DFT results

PBE0 run on ordered Ge0.375Si0.625 (Pmm2, orthorhombic), ε_biax = +3% in the (001) plane (remark: doubtful: the step to a band edge, which was taken from another method's bands, may not hold here) finished: calculated minimum vertical band gap = 1.293 eV